Q: What does r2SCAN+rVV10 give for the reaction H2S(g) → S(surface) + H2(g) on S adsorbed on clean Si(100)-p(2×2) with tilted dimers, 3.4 atoms/nm² (1.18 nm² cell) (remark: this method missed its lab check on metals; a rebuilt layer, which a real surface needn't reach)?
A: The mean ΔE$_{rxn}$ from zero up to this coverage is -1.65 eV.

Task: estimate the r2SCAN+rVV10 result for the reaction NH2(surface) + HCl(g) → Cl(surface) + NH3(g) on Cl-exchanged β-Si$_{3}$N$_{4}$(10-10) (initially 4.5 NH$_{2}$ and 4.5 NH per nm², 3.0 NH$_{2}$ per nm² replaced by Cl) (1.32 nm² cell) (remark: not checked against measurements).
Answer: mean ΔE$_{rxn}$ from zero up to this coverage -0.23 eV and interval-averaged reaction energy (coverage from 1.5/nm² to the current coverage) -0.16 eV

Q: What does r2SCAN+rVV10 give for the reaction HCl(g) → HCl(surface, split or whole) on HCl-modified GaN(0001) (5.7 HCl adsorbed per nm², top Ga initially 75% OH-capped and 25% H$_{2}$O-capped) (1.05 nm² cell) (remark: not checked against measurements; a rebuilt layer, which a real surface needn't reach; the polar slab has an unscreened field; the starting surface has a lower form)?
A: The interval-averaged reaction energy (coverage from 3.8/nm² to the current coverage) is -1.06 eV.

Task: estimate the r2SCAN+rVV10 result for the reaction 1/2 H2(g) → H(surface) on initially bare Co(0001), after adsorbing 1.6 H per nm² (0.63 nm² cell) (remark: this method missed its lab check).
Answer: mean ΔE$_{rxn}$ from zero up to this coverage -0.63 eV